Calculated properties

Calculations on electrons in NaCd4P3 (No. 166) with r²SCAN with spin–orbit coupling (remark: The undoped crystal's own electrons and holes change the coefficient by 10 μV/K or more up to 10¹⁸ per cm³ at 600 K and up to 10¹⁸ at 900 K, and the second set's often at heavier doping and lower temperature too. Those values hang on the gap, and on giving electrons and holes the same relaxation time. r2SCAN usually makes a gap too narrow. HSE06 gives these bands a gap of 0.65 eV) yield a Seebeck coefficient at 900 K and a carrier concentration of 1e+18 cm⁻³ of -210 μV/K, a Seebeck coefficient at 900 K and a carrier concentration of 1e+19 cm⁻³ of -216 μV/K and a Seebeck coefficient at 900 K and a carrier concentration of 1e+20 cm⁻³ of -148 μV/K.